Calculated properties

Task: estimate the r2SCAN + T-matrix and Boltzmann transport result for the point defect Gd_{Ga} in indium gallium zinc oxide (ZnInGaO4) (space group #160) (ordered model, neutral, 1e20 defects/cm³, averaged over directions) (remark: this method missed its lab check; the real, disordered material conducts heat much less well).
Answer: 200 K lattice thermal conductivity 30.6 W/m-K, 400 K lattice thermal conductivity 14.1 W/m-K and 600 K lattice thermal conductivity 9.20 W/m-K

Q: What does TASK on r2SCAN geometries give for Si3Ge (P-4m2) doped with bismuth to 3.8×10²⁰ cm⁻³ (1.04% of the silicon sites) (ordered alloy, periodic array of neutral dopants, site beside 2 Si and 2 Ge, at the undoped r2SCAN lattice, site symmetry mm2, no spin-orbit coupling) (remark: the same calculation in HSE06 missed its lab check; another form is close in energy, and other methods may prefer it)?
A: The conductivity effective mass along c (pristine host, rigid-band model, same electron density) is 0.345 m₀ and the basal-plane (⊥ c) electron conductivity mass of the pristine host under equivalent rigid-band n-type doping is 0.496 m₀.

Task: estimate the LAK on r2SCAN geometries result for a Ga atom (bonded to 4 O; 2.81 Å from the defect) at interstitial H (charge +1; as a hydroxyl; nearest metals In at 2.4 Å, In at 2.6 Å, In at 2.7 Å, Ga at 2.8 Å and Ga at 2.8 Å) in In-Ga-Zn oxide (amorphous, 4:1:1 metal atomic ratio) (remark: such values missed their lab check; a learned potential made the glass; includes a lasting rearrangement of the glass).
Answer: ⁷¹Ga quadrupole coupling C_Q (eQV_zz/h) -29.6 MHz

Task: estimate the PBEsol ΔSCF on r2SCAN geometries result for a nearest-neighbor Ni_{i}–Al_{Si} pair in diamond cubic silicon (charge -1, atom: Al with 4 Si at 2.38 to 2.48 Å and 1 Ni at 2.39 Å, part of the defect) (remark: such values missed their lab check, which had only other elements; one k-point can split like atoms by about 0.3 eV).
Answer: Al 2p core-level binding energy shift relative to substitutional Al on the Si site in charge state -1 0.10 eV

Task: estimate the r2SCAN ΔSCF result for a Ti atom (bonded to 4 N at 1.94 to 2.14 Å and 1 O at 2.23 Å; 2.8 Å from the defect's centre; in the electrode's outer plane) at Al on N's site (2.0 Å into the amorphous SiO2 from the electrode's outer plane) in a stack of metal-insulator-metal stack (amorphous SiO2, TiN(001) electrodes, O excess of 1.7 atoms/nm²) (remark: atoms' shifts narrowly missed their lab check; one small model of the interface; atoms move off their sites).
Answer: Ti 2p3/2 BE (vs. EF, calibrated to one measured line) 455.08 eV and EB(Ti 2p) − mean EB(Ti 2p, defect-free electrode interior) -0.01 eV

Task: estimate the r2SCAN-D4/SMD//B3LYP-D4 result for the wet-etch step in which aqueous OH⁻ breaks the Al-As bond of the AlAs cluster model AlCl2(H2O)-AsH2 (3 further explicit waters, etchant at 1 mol/L, hydrolysis) (remark: this method missed its lab check; in ωB97M-V/SMD it lies below a neighboring minimum, so is no barrier from that side; includes the metal's uptake of water; the metal may hold too few waters).
Answer: ΔG‡(TS2, H transfer) measured from the separated reactants at 25 °C -81.2 kJ mol⁻¹

Task: estimate the optB88-vdW on rev-vdW-DF2 geometries result for an ordered monolayer of the phosphonic acid C6H7O3P (R-PO(OH)2 → RPO3H* + ½ H2, R = phenyl) on bare θ-TaN(0001), ending in Ta (3.36 molecules per nm², 1 per cell) (remark: not checked against measurements; noisy by about 0.05 eV).
Answer: work function of the surface without the monolayer 5.26 eV

Task: estimate the LAK on r2SCAN geometries result for an O atom (bonded to 1 Ga and 2 Zn; 3.25 Å from the defect) at an O vacancy with one H 2.8 Å away (charge -1; as H on metal; the missing O was bonded to 2 Ga and 1 Zn; the metals nearest to the vacant site are Ga at 1.5 Å, Ga at 1.5 Å, Zn at 2.6 Å, Ga at 3.5 Å and Zn at 3.5 Å) in amorphous Ga-Zn-O with Ga:Zn = 2:1 (remark: such values missed their lab check; a learned potential made the glass; metals trap two of the electrons).
Answer: ¹⁷O QCC (C_Q) 5.26 MHz

Q: What does r2SCAN meta-GGA give for an O atom (bonded to 3 Ga; to 3 Ga and 1 Zn without the defect; 3.62 Å from the defect) at an O vacancy holding one H (charge -1; as H on metal; the missing O was bonded to 2 Ga and 1 Zn; nearest metals Ga at 1.4 Å, Ga at 2.1 Å, Zn at 2.6 Å, Ga at 2.9 Å and Ga at 3.1 Å) in amorphous In-Ga-Zn oxide (In:Ga:Zn = 1:2:1) (remark: not checked against measurements; a learned potential made the glass; it may ionize in a larger cell; metals trap two of the electrons, and in HSE06 such forms are almost never as stable as charge +1; without the cell's charged background, about 0.2 eV higher per unit of positive charge; with the core hole its sign may differ)?
A: The initial-state O 1s binding energy relative to the average for oxygen in the defect-free film is -0.19 eV and the ΔEB(O 1s, initial state) with respect to the same site in the defect-free cell is -0.15 eV.

Q: What does transition-state theory on r2SCAN+rVV10 give for a single Co atom adsorbed at the B step edge (triangular microfacet) of Ag(111) (remark: this method missed its lab check on barriers)?
A: The downhill hop rate across the step edge, per path, 25 °C is 12000 s⁻¹, the downhill hop rate across the step edge, per path, 100 °C is 560000 s⁻¹, the downhill hop rate across the step edge, per path, 250 °C is 4.5e+07 s⁻¹ and the downhill hop rate across the step edge, per path, 400 °C is 5.2e+08 s⁻¹.

Q: What does r2SCAN+rVV10//rev-vdW-DF2 give for the reaction Ir(EtCp)(cod)* → Ir(cyclo[CCH2CH2CHCHCH2CH2CH])(EtCp)* + H* on Ir(211) precovered with 7.7 CO per nm² (1.82 nm² cell, cod: 1,5-cyclooctadiene) (remark: the same calculation in rev-vdW-DF2 missed its lab check on clean surfaces' barriers; the barrier may be too high, as the path starts above the reactants' lowest state; any barrier to entering the layer is left out)?
A: The transition-state energy relative to the gas-phase reactant is -0.64 eV.

Task: estimate the DD-PBE0 on HSE06 geometries result for a nearest-neighbor F_{O}–B_{Mg} pair in magnesia (MgO) (space group #225) (charge +1, spin 1/2, about Cs symmetry).
Answer: net spin magnetization summed over all B sites 0.66 electrons, net spin magnetization summed over all F sites 0.05 electrons, net spin magnetization summed over all Mg sites 0.04 electrons and net spin magnetization summed over all O sites 0.25 electrons

Task: estimate the DFT (PBEsol) result for the band of the O-H stretch of OH bonded to Ga (4 modes per cell) at the reacting site before the step O-H* + SiMe3(NMe2) → O-SiMe3* + HNMe2 on (110) face of GaAs whose topmost Ga atoms each carry one OH and whose topmost As atoms each carry one H (1.4 nm² cell).
Answer: harmonic band position averaged over modes with intensities as weights 3680 1/cm

Task: estimate the r2SCAN meta-GGA result for B at a vacancy trap on the Al sublattice of purple gold (AuAl2) (space group #225) (B next to 7 Al and 1 Au, one Au atom moved from its own site to a site of Al, including the vacancy's formation, B taken from B2H6 with release of H2, removed Al referred to the pure element) (remark: not checked against measurements).
Answer: solution energy E_sol excluding zero-point energy 2.61 eV and ZPE-corrected solution energy 2.23 eV

Task: estimate the r2SCAN meta-GGA result for an O atom (bonded to 1 Ga and 3 Zn; to 1 Ga and 2 Zn without the defect; 3.46 Å from the defect) at interstitial H (charge -1; as a hydroxyl; nearest metals Zn at 2.6 Å, Zn at 2.7 Å, Zn at 2.9 Å, Ga at 3.0 Å and In at 3.2 Å) in In-Ga-Zn oxide (amorphous, 1:3:6 metal atomic ratio) (remark: not checked against measurements; a learned potential made the glass; it may ionize in a larger cell; metals trap two of the electrons, and in HSE06 such forms are almost never as stable as charge +1; without the cell's charged background, about 0.2 eV higher per unit of positive charge; with the core hole its sign may differ).
Answer: initial-state O 1s binding energy relative to the average for oxygen in the defect-free film 0.41 eV and ΔEB(O 1s, initial state) with respect to the same site in the defect-free cell 0.26 eV

Task: estimate the RPBE//rev-vdW-DF2 result for SiH3CH3 on EtCp-covered Ni/Si-terminated NiSi(111) (1.9 EtCp per nm²) (1.54 nm² cell) (remark: the same calculation in rev-vdW-DF2 missed its lab check on clean surfaces; the clean surface's cell may differ in width; it binds differently on the clean surface).
Answer: ΔΔE_ads vs. clean surface (positive = weaker binding) 0.28 eV

Task: estimate the r2SCAN with HSE06 band edges + a polaron self-interaction correction result for the point defect La_{Zr} in zirconium orthosilicate (ZrSiO4) (space group #141) (remark: less sure for a partly filled d or f shell; the host's gap may be too narrow; this method missed its lab check).
Answer: (0/−) CTL above the VBM 0.79 eV and (0/−) CTL below the CBM 5.66 eV

Q: What does ωB97M-V with measured sublimation enthalpies and rev-vdW-DF2's formation energy of the solid give for the reaction ScCp2Cl(g) + 5/2 SiH2Cl2(g) → ScSi(s) + 3/2 SiCl4(g) + 2 CpH(g) + 3/2 H2(g) (remark: this method missed its lab check)?
A: The enthalpy of reaction at 298 K is 1.65 eV.

Q: What does r2SCAN+rVV10 give for the etch step HF(g) → F (on 1 Ga) + H (on 1 O) (HF splitting its H-F bond, starting over Ga and O) on hydroxylated β-Ga2O3(010), with 5.8 terminal OH and 5.8 bridging OH per nm² (1.37 nm² cell) (remark: charges from the smooth valence density)?
A: The net Bader charge on the atoms originating from the gas at the transition state is -0.04 e and the Bader charge summed over all atoms from the incoming gas in the adsorbed-product configuration is -0.09 e.

Task: estimate the PBEsol ΔSCF on r2SCAN+rVV10 geometries result for a P atom (bonded to 3 Cl) of intact adsorbed PCl3 on hydroxylated m-HfO2(-111) with terminal and bridging OH coverages of 2.3 and 2.3 nm⁻² (coverage 0.76 per nm²) (remark: not checked against measurements; at best metastable, as a reacted form is lower; less sure, as electrons probably drifted into a level that the hole pulls down).
Answer: ΔBE(P 2p3/2) vs. gas-phase PCl3 (reference P bonded to 3 Cl) -1.12 eV

Q: What does PBE0-D3(BJ) on r2SCAN+rVV10 geometries give for one H2 molecule in CaMgSi2O6 with an amorphous structure (at one cell's bottleneck, in a ring of 1 Ca, 2 Mg, 2 Si and 5 O atoms, centred 1.73 Å from the nearest atom of the undisturbed glass, closest contact H to O 1.81 Å) (remark: not checked against measurements; a learned potential made the glass)?
A: The activation energy of permeability (peak of the lowest-barrier path across the glass, gas-phase reference) is 1.28 eV and the overall diffusion barrier along the optimal minimum-energy path (MEP) through the glass, referenced to the lowest-energy site is 1.25 eV.

Q: What does r2SCAN ΔSCF on r2SCAN+rVV10 geometries give for a C atom (in CO; bonded to O, and to O and C of the surface) of reacted CO (turned into C2H3O (with CH3 from the slab, on O)) on low-cristobalite SiO2(101) covered with OCH3 at an areal density of 4.9 nm⁻² (coverage 0.61 per nm²) (remark: its lab check passed, but had no case like this; other products may be lower; less sure, as electrons probably drifted into a level that the hole pulls down)?
A: The C 1s binding energy (referenced to the vacuum level of the adsorbate-free surface, calibrated to one measured line) is 293.77 eV.

Task: estimate the rev-vdW-DF2 result for CH3CHOH adsorbed on Mo(110) precovered with 4.5 N(CH3)2 per nm² (1.12 nm² cell) (remark: this method missed its lab check on clean surfaces; the layer rearranges into a higher form than its reference, and a lower one may exist).
Answer: formation energy relative to CH4(g), H2O(g) and H2(g) 1.84 eV and ΔΔE_ads vs. clean surface (positive = weaker binding) 0.85 eV

Task: estimate the r2SCAN meta-GGA result for a Ga atom (bonded to 4 O; to 5 O without the defect; 3.45 Å from the defect) at interstitial H (charge +1; as a hydroxyl; nearest metals Ga at 2.3 Å, Zn at 2.4 Å, Zn at 2.8 Å, Ga at 3.0 Å and Ga at 3.3 Å) in amorphous Ga-Zn-O with Ga:Zn = 5:1 (remark: not checked against measurements; a learned potential made the glass; without the cell's charged background, about 0.2 eV higher per unit of positive charge; with the core hole its sign may differ).
Answer: initial-state Ga 1s binding energy relative to the average for gallium in the defect-free film -0.14 eV and ΔEB(Ga 1s, initial state) with respect to the same site in the defect-free cell 0.28 eV

Q: What does HSE06 on r2SCAN geometries give for the nearest metal to an H on metal at an O vacancy holding two H (charge 0) in In-Ga-Zn oxide (amorphous, 3:2:1 metal atomic ratio) (remark: such values missed their lab check; a learned potential made the glass; some sites include a lasting rearrangement of the glass)?
A: The average magnitude of C_Q(⁷¹Ga) over 9 such Ga sites is 16.9 MHz, the smallest magnitude of the ⁷¹Ga quadrupole coupling constant C_Q over 9 sites where the metal is Ga is 4.8 MHz, the max abs(C_Q) of ⁷¹Ga for 9 sites with Ga as that atom is 38.8 MHz and the 1σ spread in the absolute ⁷¹Ga quadrupole coupling constant C_Q across 9 sites where the atom is Ga is 10.8 MHz.

Task: estimate the DFT (PBEsol) result for tetragonal (P42/nmc) ZrO2 with La on 12.5% of the cation sites and W on 6.25% of the cation sites (stress-free, one quasi-random Zr26La4W2O64 cell) (remark: not checked against measurements; the tetragonal cell is distorted, and is tetragonal only on average).
Answer: smallest pseudocubic lattice constant 5.129 angstrom, bpc (apc ≤ bpc ≤ cpc) 5.161 angstrom and longest pseudocubic lattice parameter 5.281 angstrom

Task: estimate the rev-vdW-DF2 result for SiH2Cl2 adsorbed on silicon-terminated NiSi2(111) after deposition of 15.6 at./nm² of silicon (1.15 nm² cell).
Answer: adsorbate Cl–Si bond length 2.06 angstrom and r_max(Si–H), adsorbate-internal bonds 1.49 angstrom

Q: What does ωB97X-D3(BJ) give for the gas-phase EtCp protonolysis (EtCp)Rh(CO)2 + CH3CH2OH → Rh(CH3CH2O)(CO)2 + EtCpH (EtCpH: 1-ethylcyclopentadiene)?
A: The entropy of activation at 298 K with respect to the free reactants (singlet channel, 1 bar standard state) is -181.5 J/(mol K) and the ΔZPE‡ (singlet, relative to separated reactants) is -8.2 kJ mol⁻¹.

Task: estimate the DD-PBE0 on HSE06 geometries result for Zr on Al's site next to Zr on Al's site in wurtzite AlN (space group P63mc) (charge -1, spin 1/2, about Cs symmetry, nucleus: Zr with 5 N at 2.11 to 2.62 Å, part of the defect and with the most spin) (remark: hardly checked against measurements for such a metal; much of the isotropic part may be the PAW potential's error; the isotropic part is numerically unsure by about 3 MHz; the orbital term is left out, and may be large; the isotropic part lacks core polarization).
Answer: isotropic component of the ⁹¹Zr hyperfine tensor 21.8 MHz

Task: estimate the r2SCAN meta-GGA result for interstitial H in cubic Y2O3 (space group Ia-3) (net spin 0 μB at charge +1 and 1 μB at charge 0) (remark: one charge is never the lowest (negative U); such energies were too low in their lab check).
Answer: vertical absorption energy for exciting an electron from the defect at charge 0 to the conduction band 1.66 eV

Task: estimate the r2SCAN+rVV10 result for the reaction O-H* + Ti(C5Me5)(OMe)3 → O-Ti(OMe)3* + C5Me5H (first ligand exchange) on anatase TiO2(001) surface hydroxylated with 4.7 singly coordinated (terminal) OH per nm² (1.28 nm² cell) (remark: not checked against measurements).
Answer: binding energy before reaction (negative if bound) -1.39 eV, overall reaction energy, from separated reactants to separated products -0.59 eV, reaction energy from separated reactants to separated products, best site found -1.36 eV, E(adsorbed products) − E(separated reactants), before desorption -0.63 eV and product desorption energy 0.04 eV

Task: estimate the r2SCAN on r2SCAN+rVV10 geometries result for a surface Rh atom (bonded to 9 Rh, and to C of the adsorbate; level with the adsorbate-free surface's top heavy atom; one of 3 alike) beside the adsorbed product of the step Pt(MeCp)Me3 → Pt(MeCp)Me2* + Me* on clean Rh(111) (coverage 1.01 per nm²) (remark: the product may have lower forms).
Answer: Bader charge on Rh in the ground state 0.05 e and Q_Bader of Rh (final state, incl. core-hole charge) -0.07 e